First-principles data

DFT-PBEsol run on Nb2O5 (space group C2/m), Ca substituting for Nb, 1 in 8 finished: net spin magnetic moment per cell = 1 μ_B, maximum spin magnetic moment on a single atom = 0.485 μ_B
DFT (r2SCAN) run on YScNb2Ge2 (space group P4mm), neutral Sc-on-Y antisite, 24-atom cell finished: electronic density of states near the Fermi level (within about 0.4 eV) = 0.746 states/eV per atom
hybrid DFT (HSE06) run on (100)-oriented monoclinic Ca2Pd6Sb surface (space group C2/m), film 19.0 angstroms in thickness finished: electronic density of states near the Fermi level (within about 0.2 eV) = 0.357 states/eV per atom
DFT (r2SCAN) run on triclinic In6AlP6As (space group P1), substitutional Si impurity at the P site (site 4 of 6), 1 in every 12 substituted finished: theoretical max. energy gap near E_F = 1.052 eV, theoretical ε(lowest unoccupied) − ε(highest occupied) = 0.000 eV
HISS run on (001)-oriented tetragonal Rb2PdH2 surface (space group I4/mmm), film 19.0 angstroms in thickness finished: ionization potential = 2.28 eV
DFT (r2SCAN) run on tetragonal YTi3Pd12 (space group P4/mmm) finished: unit cell dimension a = 3.945 Å, c-axis length = 15.76 Å
hybrid DFT (HSE06) run on tetragonal SrCrF4 (space group I4/mcm), substitutional Cl impurity at the F site, 1 in every 16 substituted finished: unit cell dimension a = 5.815 Å, c-axis length = 11.02 Å, average distance from the dopant site to its nearest neighbor = 2.311 Å, volume change per atom = 4.345 %
DFT-PBEsol run on (100)-oriented orthorhombic MgRuGa surface (space group Amm2), film 6.3 angstroms in thickness finished: surface energy = 1.48 J/m2
r2SCAN+rVV10 run on rhombohedral CrMn3Te8 (space group R-3m), atomically thin sheet, 2-layer slab finished: work function φ = 5.12 eV
DFT-PBEsol run on cubic ScAgZn2 (space group Fm-3m), neutral Ag vacancy, relative to the pure elements, supercell of 32 atoms finished: ΔE_f = 2.09 eV
DFT (r2SCAN) run on tetragonal Pt2NiZn (space group P4/mmm), neutral Zn vacancy, 32-site supercell finished: electronic density of states near the Fermi level (within about 0.4 eV) = 0.690 states/eV per atom, spin polarization near the Fermi level = -37.08 %, net spin magnetic moment per cell = 9.652 μ_B, maximum spin magnetic moment on a single atom = 0.917 μ_B
mTASK run on monoclinic Cs2PbSbH (space group P2_1/m), substitutional Sn impurity at the Sb site, 1 in every 8 substituted finished: net spin magnetic moment per cell = 1 μ_B, maximum spin magnetic moment on a single atom = 0.397 μ_B